{"formula": "low-cristobalite SiO2(101) (single-silanol coverage: 4.9 nm⁻²)", "case": "band of the O-H stretch of hydrogen-bonded OH bonded to Hf and Si (one mode per cell) at the reacting site after the step O-H* + HfCl4 → O-HfCl3* + HCl, cell area 1.6 nm²", "xc": "rev-vdW-DF2", "remark": "the product may have lower forms", "bond length averaged over the stretching bonds [Å]": 0.990}
{"formula": "diamond cubic silicon", "case": "B at an interstitial site (B_{i}), net magnetization 0 μB (q = +1), 1 μB (q = 0)", "xc": "HSE06", "remark": "one charge is never the lowest (negative U); the carrier changes its orbital on the way; from an extrapolated curve; such barriers missed their lab check, and real ones can be far lower", "E_b,n (classical, CC diagram, q = +1 before capture) [eV]": 0.15, "Marcus barrier height for electron trapping at the defect with charge +1 [eV]": 0.10, "Marcus activation energy for hole capture by the defect in charge state 0 [eV]": 0.03}
{"formula": "Mo(acac)2* → Mo(CH3C(O)CC(CH3)O)(acac)* + H* on Mo(110)", "case": "acac: acetylacetonate", "xc": "optB88-vdW//rev-vdW-DF2", "remark": "this method puts whole depositions too far uphill", "energy change of the surface reaction, each species adsorbed on its own [eV]": -0.62}
{"formula": "Cl-covered Si(001)-2×1", "case": "reaction AsH3(g) + Cl* → AsH2* + HCl(g) (exchange with a surface group; the two bonds swap partners) at a surface Ge atom next to Si, 2.36 nm² cell", "xc": "transition-state theory on r2SCAN+rVV10", "remark": "not checked against measurements", "common logarithm of the reaction rate in s⁻¹ per open site under 1 Torr of reactant gas at 400 °C": -2.8, "common logarithm of the reaction rate in s⁻¹ per open site under 1 Torr of reactant gas at 600 °C": -1.5, "common logarithm of the reaction rate in s⁻¹ per open site under 1 Torr of reactant gas at 800 °C": -0.6, "common logarithm of the reaction rate in s⁻¹ per open site under 1 Torr of reactant gas at 1000 °C": 0.0}